[GGA-PBE] hexagonal In2FeZr6 in P-62m: magnetic moment per atom = 0.00 μB/atom
[r2SCAN+U] CsMnF4 in P-62m: magnetic moment per atom = 0.00 μB/atom
[r2SCAN+U] tetragonal NbCoO4 in I4_1md: magnetic moment per atom = 0.00 μB/atom
[r2SCANh] hexagonal GaCa6N5 in P6_3/mcm: magnetic moment per atom = 0.00 μB/atom